Computed values

Formula, Symmetry, Case, Theory, Remark, ⁹¹Zr anisotropic hyperfine coupling constant b (A∥ = a + 2b) [MHz]
monoclinic ZrO2, -, "La-vacancy pair (La_Zr–V_O), charge 0, spin 1/2, on the O site with 3 Zr at a mean 2.09 Å, about C1 symmetry, nucleus: Zr with 6 O at 2.03 to 2.28 Å, with the most spin", DD-PBE0 on HSE06 geometries, "hardly checked against measurements for such a metal; the orbital term is left out, and may be large; the isotropic part lacks core polarization", -14.7
HfZrO4, Pc, "C on O's site next to Sr on Hf's site, polar orthorhombic phase, Hf and Zr in alternate (001) planes, charge +1, spin 1/2, on the O site with 2 Hf and 2 Zr at a mean 2.19 Å, about C1 symmetry, nucleus: Zr with 7 O at 2.01 to 2.31 Å, 3.26 Å from the atom with the most spin", HSE06 hybrid DFT, this charge is never the stable one; the isotropic part lacks core polarization, -2.07
m-HfO2, -, "S-Zr pair (S_O–Zr_Hf), charge +1, spin 1/2, on the O site with 3 Hf at a mean 2.08 Å, about C1 symmetry, nucleus: Zr with 6 O at 2.04 to 2.23 Å and 1 S at 2.89 Å, part of the defect, 2.89 Å from the atom with the most spin", DD-PBE0 on HSE06 geometries, this charge is never the stable one; the isotropic part lacks core polarization, -2.98
ZrSiO4, I41/amd, "Al-H pair (Al_Si–H_i), charge +1, spin 1/2, about C1 symmetry, nucleus: Zr with 8 O at 2.06 to 2.32 Å, 2.23 Å from the atom with the most spin", HSE06 hybrid DFT, the isotropic part lacks core polarization, 0.54